trigonal Ba₂MgO₈Si₂Sr (112̄0) [#164] by r2SCAN -> surface energy 0.80 J m-2
trigonal AgRa₆S₅ (011̄3) [#164] by r2SCAN+rVV10 -> surface energy 0.45 J m-2
orthorhombic BiGaO₃ (100) [#36] by r2SCAN -> surface energy 0.65 J m-2
monoclinic AgNa₃S₆Sn₂ (131) [#12] by r2SCAN+rVV10 -> surface energy 0.46 J m-2
hexagonal BeTe (101̄0) [#186] by r2SCAN -> surface energy 0.50 J m-2
TiV2Ru2 [I4/mmm], (118) surface by r2SCAN -> surface energy 2.98 J m-2
TiFeCo2 [P4/mmm], (111) surface by r2SCAN -> surface energy 2.71 J m-2
HgPb3 [Pm-3m], (100) surface by r2SCAN -> surface energy 0.36 J m-2